Computed values

LDA predicts that the (010) surface of Ta2O5 (Pmmn) (13.0 Å film) has a CBM depth below vacuum of 5.04 eV. When Ta2O5 (phase not stated) is measured, the electron affinity is 3.2 eV. PBE gives a Ga atom occupying an Al lattice site (Ga_{Al}) in chalcopyrite CuAlS2 (sublattice concentration 1/8) an a of 5.356 Å, a length of lattice vector c of 10.58 Å, an average distance from the dopant site to its 4 nearest neighbors of 2.330 Å and a change in average atomic volume of 0.363 %. PBE+D3 gives the (11-20) surface of trigonal In2NP (P3m1) (film thickness 5.8 Å) a CBM depth below vacuum of 4.70 eV. PET-OMat-S (machine-learned potential) gives monoclinic Fe3NiAu4 (P2/m) a formation enthalpy of 0.15 eV/atom. LDA predicts that a film with its surfaces parallel to the (110) planes of BN (thickness ≈ 8 Å, In substituted for the outermost B) has a WF of 4.23 eV. SevenNet-l3i5 (machine-learned potential) predicts that ZrSnHf2Si4O16 (Immm) has a B_0 of 240 GPa. r²SCAN+SOC predicts that the (11-20) surface of CdHgS2 (R3m) (8.4 Å film) (remark: doubtful: it includes the strain energy of another functional's geometry) has a specific surface energy of 0.33 J/m². PBEsol predicts that monoclinic In5GaP3As3 (Cm) has a mixing energy relative to In2PAs and Ga2PAs in the Cm structure of 10.40 meV per atom.